Task: estimate the SevenNet-l3i5 (machine-learned potential) result for BaSn$_2$O$_3$ (C2/c, No. 15).
Answer: lowest optical phonon at the zone centre (negative if imaginary) -29.84 cm⁻¹